DFT results

## Cu₂ZrSe₃ (C2/m, No. 12)
DFT-HSE06 results
theoretical band gap: 1.2 eV

## Ba2GeO4 (Pna21)
DD-r2SCANH with spin-orbit coupling results
theoretical band gap: 7.3 eV